Simulation summary

1. rhombohedral CaNi₃(101̄1) surface (space group R3̄m, no. 166), terminated by a half layer of Ca, with Ni beneath: r²SCAN electron work function 2.87 eV
2. rhombohedral FeGa(101̄1) surface (space group R3̄m, no. 166), terminated by 2 Ga, with FeGa₂ beneath: r²SCAN electron work function 4.47 eV
3. PdGa5 (space group I4/mcm), (110) surface, ending in half a plane of Ga over Ga: r²SCAN electron work function 4.15 eV
4. hexagonal ErCuGe(0001) surface (space group P6₃mc, no. 186), Cu-terminated, with Ge beneath: r²SCAN electron work function 5.04 eV
5. HoIrIn (space group P-62m), (0001) surface, ending in Ir2In3 over Ho3Ir: r²SCAN electron work function 4.21 eV
6. cubic Po(110) surface (space group Pm3̄m, no. 221), terminated by a half layer of Po, with Po beneath: r2SCAN+rVV10 electron work function 4.49 eV
7. Ca3Cu4Al2 (space group C2/m), (20-1) surface, ending in Ca over Cu: r²SCAN electron work function 2.62 eV
8. Y5AgTe4 (space group I4/m), (101) surface, ending in Te over Y: r2SCAN+rVV10 electron work function 3.69 eV
9. C14 Laves phase TiFe2 (space group P63/mmc), (0001) surface, ending in Ti over Fe: r²SCAN electron work function 4.09 eV
10. orthorhombic Ca₂ZnSi₃(001) surface (space group Fmmm, no. 69), terminated by 2 Ca, with ZnSi beneath: r²SCAN electron work function 2.14 eV
11. trigonal Pt₂Al₃(0001) surface (space group P3̄m1, no. 164), Al-terminated, with Pt beneath: r²SCAN electron work function 4.30 eV
12. tetragonal In₂BiAs(101) surface (space group I4̄2d, no. 122), In-terminated, with As beneath: r2SCAN+rVV10 electron work function 4.76 eV
13. hexagonal Ca₅Sb₃(0001) surface (space group P6₃/mcm, no. 193), terminated by a half layer of Ca, with Ca₃Sb₃ beneath: r2SCAN+rVV10 electron work function 2.27 eV
14. orthorhombic Sr₆Ge₅N₂(010) surface (space group Pmmn, no. 59), Ge-terminated, with Sr, Sr, Ge and N beneath: r²SCAN electron work function 3.11 eV
15. hexagonal YPdIn(101̄0) surface (space group P6̄2m, no. 189), In-terminated, with Pd beneath: r²SCAN electron work function 4.23 eV
16. YMgCu2 (space group P63/mmc), (0001) surface, ending in Cu over Mg: r²SCAN electron work function 3.68 eV
17. orthorhombic YRhSi(100) surface (space group Pnma, no. 62), terminated by 2 Y, with Rh beneath: r²SCAN electron work function 3.15 eV
18. β-WB (space group Cmcm), (010) surface, ending in B over W: r²SCAN electron work function 4.56 eV
19. rhombohedral Mg₄PdPt₂Ag(0001) surface (space group R3̄m, no. 166), Mg-terminated, with Pt beneath: r²SCAN electron work function 3.41 eV
20. hexagonal LiEu₄(CN₂)₃I₃(112̄1) surface (space group P6₃/mmc, no. 194), N-terminated, with I, Eu, N, LiC₂ (out of LiC₃), N, Eu, I, N and Eu₂I beneath: r²SCAN electron work function 2.92 eV
21. PtGa (space group P213), (110) surface, ending in Ga over PtGa: r²SCAN electron work function 4.80 eV
22. Ta4Rh5Sb5 (space group I-4), (312) surface, ending in Rh over Ta4Rh3Sb4: r²SCAN electron work function 4.37 eV
23. NiAs-type FeSb (space group P63/mmc), (11-22) surface, ending in half a plane of Fe over Sb, Fe and Sb: r²SCAN electron work function 4.54 eV
24. RuSi (space group C2/m), (001) surface, ending in Si over Ru: r²SCAN electron work function 5.19 eV
25. orthorhombic Fe₃Pd₂Pt(001) surface (space group Cmmm, no. 65), Pd₂Pt-terminated, with 3 Fe beneath: r²SCAN electron work function 4.75 eV
26. orthorhombic PdSn₃(001) surface (space group Cmce, no. 64), terminated by a half layer of Pd, with 3 Sn beneath: r²SCAN electron work function 4.33 eV
27. CeNiAs (space group P-6m2), (0001) surface, ending in half a plane of Ce over NiAs: r²SCAN electron work function 2.23 eV
28. LaNi2Al5 (space group Immm), (011) surface, ending in half a plane of La over Al: r²SCAN electron work function 3.24 eV
29. cubic YScAl₄(100) surface (space group F4̄3m, no. 216), terminated by a half layer of Y, with 2 Al beneath: r²SCAN electron work function 3.24 eV
30. CuGaTe2 (space group R3m), (10-11) surface, ending in Cu over Te: r2SCAN+rVV10 electron work function 4.27 eV
31. monoclinic Bi₄As₃S(001) surface (space group Pm, no. 6), Bi-terminated, with 2 As beneath: r2SCAN+rVV10 electron work function 3.77 eV
32. orthorhombic Hf₃Cu₄Si₄(100) surface (space group Immm, no. 71), Hf₃Cu₄Si₄-terminated, with Hf₃Cu₄Si₄ beneath: r²SCAN electron work function 4.65 eV